DFT results

[r²SCAN, from the optical spectrum] TiZr2Lu5N8 in P-3m1: intraband plasma energy ħω_p = 3.19 eV
[r²SCAN+rVV10] (201)-oriented Mg2KSbP surface in P4/nmm (remark: perhaps lowered by a distortion): surface energy σ = 0.47 J m⁻²
[DFT-r2SCAN] ScTi4N4 in I4/m: shear modulus = 153 GPa, Young's modulus E = 375 GPa
[DFT-r2SCAN] Ta2Hf2CaSr2O12 in P1: calculated E_g = 3.90 eV
[DFT-HSE06] In3Li2NaSe3S3 in Cm: minimum direct CB1–CB2 splitting near the CBM (HSE06, up to 5 eV) = 1.16 eV, limited conduction-band DOS effective mass from HSE06 = 0.43 m0
[r²SCAN+U] Mo2V2O11 in C2 (remark: without LO-TO splitting): highest Γ-point phonon frequency = 1023 cm^-1
[DFT-r2SCAN] CoNiSi4 in P4/mmm: upshift of the highest-wavenumber Raman line at 1% compressive linear strain = 22.5 cm^-1
[DFT-HSE06] ordered MgSe0.2S0.8 in R3m: net spin moment = 0.00 Bohr magnetons per atom